LuNbSe4 in C2/c was studied in SevenNet-0 (machine-learned potential), where its formation energy equals -1.04 eV/atom. Within HSE06, SrInVF6 in P312 is found to have a formation energy of -3.20 eV/atom. Within HSE06, Hf2TiNiSi4 in Pmm2 (remark: doubtful: it includes the strain energy of another functional's geometry) is found to have a formation energy of -0.46 eV/atom. AsCaHg in C2/m, no. 12 was studied in PBEsol, where its formation energy equals -0.71 eV/atom. Within MS0, BaSeP2O8 in C2/m is found to have a formation energy of -2.16 eV/atom. C7H8N2O2 in Cc was studied in r2SCAN+D3(BJ), where its formation energy equals -0.18 eV/atom. Within PBEsol, Mg2HgCdSe4 in P31m is found to have a formation energy of -0.79 eV/atom. Co9CuNbW in R3m, no. 160 was studied in LDA (remark: doubtful: it includes the strain energy of another functional's geometry), where its formation energy equals 0.00 eV/atom. Within PET-MAD-S 1.6 (machine-learned potential), ordered BeAg2Si0.5Ge0.5Te4 in Amm2, no. 38 is found to have a formation energy of -0.17 eV/atom. CuAu5In2 in Pmm2 was studied in PBEsol, where its formation energy equals -0.12 eV/atom. Within LDA, FeMoTa2 in Fm-3m, no. 225 is found to have a formation energy of -0.21 eV/atom. Within HSE06, AgAu2Pd2Zn2 in C2/m, no. 12 is found to have a formation energy of -0.34 eV/atom. Within r2SCAN, AuGaSe2 in R-3m, no. 166 is found to have a formation energy of -0.34 eV/atom. Ta2RuCo3 in R-3m was studied in TM (remark: doubtful: it includes the strain energy of another functional's geometry), where its formation energy equals -0.17 eV/atom. AgAuCuIn in F-43m, no. 216 was studied in MACE-MPA-0 (machine-learned potential), where its formation energy equals -0.01 eV/atom. Within vdW-DF-cx, AgInMgRu in P-42m, no. 111 (remark: doubtful: it includes the strain energy of another functional's geometry) is found to have a formation energy of -0.02 eV/atom. Within PBEsol, ordered Cd0.4Zn0.6Te0.1S0.3Se0.6 in Pm, no. 6 is found to have a formation energy of -0.60 eV/atom. O11Sc4Ta2 in P-1, no. 2 was studied in SevenNet-l3i5 (machine-learned potential), where its formation energy equals -3.25 eV/atom. Within HSE06, CGe3Pb2 in P3m1, no. 156 is found to have a formation energy of 0.64 eV/atom. Within TM, AsAu2PS8 in P-4, no. 81 is found to have a formation energy of 0.00 eV/atom. Within r2SCAN, NbNiPd in Pmmn is found to have a formation energy of -0.30 eV/atom. La4O7Pd in C2/m, no. 12 was studied in r2SCAN (remark: doubtful: it includes the strain energy of another functional's geometry), where its formation energy equals -3.26 eV/atom. Within r2SCAN, KNa2PO4 in I-42m is found to have a formation energy of -2.43 eV/atom. Cd5SSe4 in I4/m was studied in r2SCAN, where its formation energy equals -0.66 eV/atom.